DFT results

r2SCAN gives amorphous Al54Ti35Nb11 oxide (remark: a learned potential made the glass) a static dielectric constant ε_0 of 15.3. r2SCAN gives amorphous Ta59Hf41 oxide (remark: a learned potential made the glass) a static dielectric constant ε_0 of 17.9. r2SCAN predicts that melt-quenched amorphous Si0.51Li0.34Ge0.15O1.49 (remark: a learned potential made the glass) has a static dielectric constant ε_0 of 6.12. r2SCAN gives melt-quenched amorphous Si0.79Mg0.13Al0.08O1.83 (remark: a learned potential made the glass) a static dielectric constant ε_0 of 4.86. r2SCAN gives melt-quenched amorphous Ge13In15Te72 (remark: a learned potential made the glass) a static dielectric constant ε_0 of 29.7. r2SCAN gives melt-quenched amorphous SiBOxNy (Si:B = 66:34, O:N = 40:60) (remark: a learned potential made the glass) a static dielectric constant ε_0 of 5.97. r2SCAN gives amorphous As36Se59S5 (remark: a learned potential made the glass) a static dielectric constant ε_0 of 11.8. r2SCAN predicts that amorphous Si42Se31Te27 (remark: a learned potential made the glass) has a static dielectric constant ε_0 of 8.75. r2SCAN gives amorphous B66Mg19Al15 oxide (remark: a learned potential made the glass) a static dielectric constant ε_0 of 5.22. r2SCAN gives amorphous Si51Sr23Al21B5 oxide (remark: a learned potential made the glass) a static dielectric constant ε_0 of 6.38. r2SCAN predicts that melt-quenched amorphous Ge14S14Se58Si14 (remark: a learned potential made the glass) has a static dielectric constant ε_0 of 6.15. r2SCAN gives amorphous In75Sn15Ga10 oxide (remark: a learned potential made the glass) a static dielectric constant ε_0 of 16.4. r2SCAN predicts that melt-quenched amorphous LaHfOxNy (La:Hf = 65:35, O:N = 91:9) (remark: a learned potential made the glass) has a static dielectric constant ε_0 of 23.2. r2SCAN gives melt-quenched amorphous Si0.67Ge0.22P0.11O2.055 (remark: a learned potential made the glass) a static dielectric constant ε_0 of 4.28. r2SCAN gives melt-quenched amorphous HfAlYSiOxNy (Hf:Al:Y:Si = 40:29:17:14, O:N = 63:37) (remark: a learned potential made the glass) a static dielectric constant ε_0 of 16.0. r2SCAN predicts that melt-quenched amorphous AlSiOxNy (Al:Si = 63:37, O:N = 53:47) (remark: a learned potential made the glass) has a static dielectric constant ε_0 of 8.81.